First-principles data

With rev-vdW-DF2//r²SCAN+rVV10, we obtain for a full inhibitor layer of ethanol (bound by EtOH + OH* → C2H5O* + H2O) on amorphous HfO2 with 6.7 OH per nm² (1.19 nm² cell, 5.9 molecules per nm²) (remark: r2SCAN+rVV10 missed its lab check on layers' densities and losses; one patch of a glass that a learned potential made) a reaction energy per molecule, averaged over the layer of -0.10 eV and a re-adsorption reaction energy of the least strongly bound molecule of 0.09 eV.